{"formula": "tetragonal TlPd2O4", "sg": "I41/a, no. 88", "xc": "DFT-r2SCAN", "atomic volume [Å^3/atom]": 12.0}
{"formula": "trigonal Bi2Ge2S5", "sg": "P-3m1, no. 164", "xc": "the RPA on parting layers (on PBEsol's orbitals, with r2SCAN+rVV10's spacing and relaxation)", "RPA interlayer binding energy [meV/Å^2]": 17.6}
{"formula": "tetragonal KLi2VS4", "sg": "I-42m, no. 121", "xc": "DFT-r2SCAN", "atomic volume [Å^3/atom]": 22.5}
{"formula": "MnP-type PdSn (210)", "xc": "DFT-r2SCAN", "surface formation energy [J/m^2]": 1.10}
{"formula": "monoclinic Ge2Si5H2", "sg": "Cm, no. 8", "case": "scheme: MBD-FI, parts: layers", "xc": "HSE06+TS (on r2SCAN+D4's structures)", "exfoliation energy from HSE06 with the Tkatchenko–Scheffler correction [meV/Å^2]": 7.7}
{"formula": "Fe7Pd3", "sg": "P4/nmm", "xc": "DFT-r2SCAN", "formation energy [eV atom⁻¹]": -0.08}
{"formula": "rhombohedral MgAl2Se4", "sg": "R-3m, no. 166", "xc": "r2SCAN+rVV10", "interlayer sliding barrier [meV/Å^2]": 1.36, "barrier height for layer gliding (at the higher-barrier gap where there are two) [meV/Å^2]": 1.36}
{"formula": "trigonal CsCaGeTe3", "sg": "P-31m, no. 162", "xc": "r2SCAN+rVV10", "magnetic moment [μB per atom]": 0.00}
{"formula": "TiCu3", "sg": "P63/mmc", "xc": "DFT-r2SCAN", "bulk modulus B0 [GPa]": 136}
{"formula": "tetragonal Ir2Ga2Al", "sg": "I4/mmm, no. 139", "xc": "DFT-r2SCAN", "formation energy [eV atom⁻¹]": -0.54}
{"formula": "rhombohedral AlTi2VO6", "sg": "R3, no. 146", "case": "neutral oxygen-site vacancy (v_O), O-rich", "xc": "DFT-r2SCAN", "E_f [eV]": 6.29}
{"formula": "La2Pd4Zn3", "sg": "Cmce", "xc": "DFT-r2SCAN", "calculated band-gap energy [eV]": 0.00}
{"formula": "hexagonal FeRuP (11-20)", "sg": "P-62m, no. 189", "xc": "DFT-r2SCAN", "surface formation energy [J/m^2]": 2.00}
{"formula": "monoclinic SrMgB2O5", "sg": "P21, no. 4", "xc": "DFT-r2SCAN", "atomic volume [Å^3/atom]": 10.8}
{"formula": "tetragonal Ti5Hg4", "sg": "P4/nmm, no. 129", "xc": "DFT-r2SCAN", "formation energy [eV atom⁻¹]": -0.06}
{"formula": "monoclinic Li3Ag2AuGa4Al2O12", "sg": "C2/m, no. 12", "xc": "an optimally tuned hybrid (PBE-based)", "tuned short-range Fock exchange fraction α [%]": 28.6, "Wannier function spread (tuning orbital) [Å²]": 1.26}